Within MS2, AgCoCuTi (space group Pmmm, #47) (lattice fixed to that of TiRhCoCu) is found to have a magnetization M of 0.07 Bohr magnetons per atom.
Within DFT (LDA), AgP₂S₆V (space group P2/c, #13) is found to have a magnetization M of 0.14 Bohr magnetons per atom.
Within DFT (r2SCAN), BaGeIrO₆ (space group P312, #149) (under biaxial strain of +2% in the (0001) plane, other dimensions fixed) is found to have a magnetization M of 0.33 Bohr magnetons per atom.
Fe₅Pb (space group P3̄m1, #164) (FM spin arrangement) was studied in DFT (LDA), where its magnetization M equals 1.90 Bohr magnetons per atom.
Co₅CuIn₆ (space group Cmmm, #65) was studied in DFT (PBEsol), where its magnetization M equals 0.21 Bohr magnetons per atom.
Within DFT (LDA), Al₂Co₄CrNi (space group R3̄m, #166) is found to have a magnetization M of 0.62 Bohr magnetons per atom.
Within DFT (PBEsol), CHfN₃V₃ (space group P4/mmm, #123) is found to have a magnetization M of 0.01 Bohr magnetons per atom.
Within r2SCAN+D3(BJ), InPd₆V (space group P4/mmm, #123) (at 2.5 gigapascals) is found to have a magnetization M of 0.14 Bohr magnetons per atom.